Crystal  Method  Shortest Br–Nb bond length between adsorbate and surface [Å]  d(C–H) in the adsorbate [Å]  d(C–Si) in the adsorbate [Å]  Longest Si–Br bond in the adsorbed species [Å]
SiBr3CH3 adspecies on the Si termination of NbSi2(10-12)  rev-vdW-DF2  3.09  1.10  1.85  2.27